r²SCAN run on Gd3MgAlS7 [P63] finished: isochoric specific heat at 298 K = 0.360 J/(g K)
r2SCAN+U run on monoclinic Mg₂NiO₃ [C2/m, #12] finished: isochoric specific heat at 298 K = 0.729 J/(g K)
r²SCAN run on rhombohedral LiRhF₆ [R3̄, #148] finished: isochoric specific heat at 298 K = 0.723 J/(g K)
r²SCAN run on Ho3CuGeS7 [P63] finished: isochoric specific heat at 298 K = 0.318 J/(g K)
r²SCAN run on tetragonal CsK₂PdF₅ [P4/mbm, #127] finished: isochoric specific heat at 298 K = 0.492 J/(g K)
r²SCAN run on brownmillerite-type Ca₂Al₂O₅ finished: isochoric specific heat at 298 K = 0.760 J/(g K)
r²SCAN run on monoclinic LaBS₃ [P2₁/m, #11] finished: isochoric specific heat at 298 K = 0.416 J/(g K)
r2SCAN+rVV10 run on monoclinic ordered AgGaTe₁.₅Se₀.₅ [C2, #5] finished: isochoric specific heat at 298 K = 0.235 J/(g K)
r2SCAN+U run on orthorhombic BaTb₂NiO₅ [Immm, #71] finished: isochoric specific heat at 298 K = 0.317 J/(g K)
r2SCAN+rVV10 run on rhombohedral YScSe₃ [R3, #146] finished: isochoric specific heat at 298 K = 0.320 J/(g K)
r²SCAN run on rhombohedral RhF₃ [R3̄c, #167] finished: isochoric specific heat at 298 K = 0.491 J/(g K)
r²SCAN run on monoclinic Sr₃MgGe₂O₈ [C2/c, #15] finished: isochoric specific heat at 298 K = 0.490 J/(g K)
r²SCAN run on monoclinic ScSbO₄ [P2₁/c, #14] finished: isochoric specific heat at 298 K = 0.475 J/(g K)
r²SCAN run on CdBeSe2 [Pna21] finished: isochoric specific heat at 298 K = 0.318 J/(g K)
r²SCAN run on rhombohedral MgSnF₆ [R3̄, #148] finished: isochoric specific heat at 298 K = 0.632 J/(g K)
r²SCAN run on hexagonal Er₃NiGaS₇ [P6₃, #173] finished: isochoric specific heat at 298 K = 0.320 J/(g K)